the aqueous cleavage of the Si-N bond of Si(NHSiH3)2(NH2)-NHSiH3 (a cluster model of silicon nitride) by F⁻, 3 further explicit waters, etchant at 1 mol/L, associative path / ωB97M-V/SMD//B3LYP-D4 (remark: this method missed its lab check) / ΔG of the reactant complex vs. separated reactants (25 °C): 20.1 kJ/mol / Gibbs energy of activation Δ‡G for TS1 measured from the isolated reactants (formation of the Si-F bond, 25 °C): 51.3 kJ/mol / G_rel of the 1st intermediate (adduct, T = 25 °C, referenced to separated reactants): 40.3 kJ/mol / relative Gibbs energy of TS2 (hydrogen transfer, 25 °C, separated reactants as zero): 71.0 kJ/mol / Gibbs free energy of the second intermediate (adduct) relative to the separated reactants at 25 °C: 68.8 kJ/mol / relative Gibbs energy of TS3 (Si-N scission, 25 °C, separated reactants = 0): 77.3 kJ/mol
gaseous SnF3(AsH3), name: (arsine)trifluorotin / ωB97M-V//ωB97X-D3(BJ) (remark: not checked against measurements) / adiabatic ionization energy: 7.75 eV
4H-SiC (P63mc), C on Si's site next to interstitial H, on the quasi-cubic site of Si, net spin 1 μB at charge 0 and 0 μB at charge -1 / HISS / configuration-coordinate difference ΔQ between the q = 0 and q = -1 equilibrium geometries: 1.11 amu^½ Å / maximum atomic displacement between charge states 0 and -1: 0.39 Å
[Zr(C3H4O3)(OH)2(H2O)3] species in an aqueous medium, distorted pentagonal bipyramidal, singlet, ligand bound by 1 alcohol O and 1 carboxyl O; ligand, in any protonation state: L-lactate / ωB97M-V/SMD//B3LYP-D4 with no outer waters / Wiberg bond order from Zr to the ligand's alcohol O: 0.78 / Wiberg bond order of the Zr–O(carboxyl) bond: 0.44 / minimum zirconium–hydroxide Wiberg bond index: 0.74 / largest Zr–hydroxide Wiberg bond order: 0.83 / minimum zirconium–water Wiberg bond index: 0.26 / max Wiberg BO for Zr–aqua bonds: 0.30
amorphous In-Zn oxide (In:Zn = 1:1), O atom (bonded to 1 In and 3 Zn at 1.95 to 2.17 Å), defect-free, quenched sample 3 / r2SCAN with semicore states (remark: such values missed their lab check; a learned potential made the glass) / nuclear quadrupole coupling constant C_Q of ¹⁷O: -3.03 MHz
reaction Ti(NH)Br3* + H* → Ti(NH)Br2* + HBr* on the N/Ti-terminated TiN(100) surface / rev-vdW-DF2 (remark: freeing the products takes more than this barrier; a reactant or product has no intact minimum) / dTS(Ti-Br), breaking bond: 3.20 Å / forming Br-H bond distance at the TS: 1.52 Å / TS imaginary mode frequency with a frozen slab (absolute value): 147 cm⁻¹ / net Bader charge of the adsorbate at the transition state: -0.69 e / zero-point energy contribution to the forward activation barrier: -0.05 eV
H3PO4-assisted hydrolysis of the Si–O bond in Si(OH)3-OTi(OH)3 (titanium silicate cluster model) in aqueous solution, 3 further explicit waters, etchant at 1 mol/L, an alternative to the lowest path found, associative path / LC-ωPBE-D3(BJ)/SMD//B3LYP-D4 (remark: this method missed its lab check; the metal has fewer neighbors than in many solids, so may react far more easily than its film; the metal may hold too few waters; forms with a further bridge, which can be much lower, were left out) / ΔG‡ at 25 °C (maximum rise in G from the reactants or any prior minimum): 87.5 kJ/mol
free-standing (100) slab of tetragonal (P42/nmc) HfO2 with 3 cation layers, indexed on a 3.6 × 3.6 × 5.2 Å cell, bare / r2SCAN+rVV10 (remark: not checked against measurements; the film left that phase as it relaxed, and what it became depends on the search; the k-mesh can miss a band edge) / two-surface average ionization energy (IE): 7.07 eV / electron affinity averaged over both surfaces: 2.96 eV / computed bandgap energy (counting any surface states): 4.1 eV